| Crystal | Symmetry | System | Functional | Remark | Result |
|---|---|---|---|---|---|
| ordered Hf0.5Zr0.5O2 | Pc | Sc-C pair (Sc_Hf–C_O), atomically ordered alloy, global-minimum geometry for each charge state q | HSE06 | the spin is unsure; not checked against measurements | lowest eigenvalue of the elastic dipole tensor in charge state +1, with the Fermi level at the VBM (positive for lattice expansion) -0.3 eV; median eigenvalue of P_ij for q = +1 and E_F = E_v (positive = lattice expansion) 6.5 eV; largest elastic dipole eigenvalue at charge +1, Fermi energy at the valence-band maximum (positive if the lattice expands) 8.3 eV |
| decomposition of surface-bound CH3C(O)2CHC(CH3)O to surface-bound CH3C(O)2CHC(CH2)O and hydrogen adatom on Rh(100) | - | - | r²SCAN+rVV10//rev-vdW-DF2 | not checked against measurements | reaction energy with each species adsorbed separately -0.64 eV |